Computed values

Q: What does DFT (PBEsol) give for a TaSiC2(11-20) slab (space group P63mc) (film 8.0 angstroms in thickness)?
A: The ⟨dNN⟩ is 1.904 Å, the film thickness measured between the outermost atomic centers is 6.599 Å and the minimum atomic pair distance r_min is 1.810 Å.

Task: estimate the DFT (PBE) result for a NaCuCl2(11-20) slab (space group P3m1) (film 8.1 angstroms in thickness).
Answer: ⟨dNN⟩ 2.360 Å, film thickness measured between the outermost atomic centers 6.773 Å and minimum atomic pair distance r_min 2.243 Å

Q: What does DFT (PBE) give for a vacancy-ordered double perovskite Cs2SnI6(111) slab (film 13.9 angstroms in thickness)?
A: The ⟨dNN⟩ is 3.177 Å, the film thickness measured between the outermost atomic centers is 10.31 Å and the minimum atomic pair distance r_min is 2.899 Å.

Q: What does DFT (PBEsol) give for a pyrite-type PtSb2(001) slab (film 6.5 angstroms in thickness)?
A: The ⟨dNN⟩ is 2.589 Å, the film thickness measured between the outermost atomic centers is 4.536 Å and the minimum atomic pair distance r_min is 2.588 Å.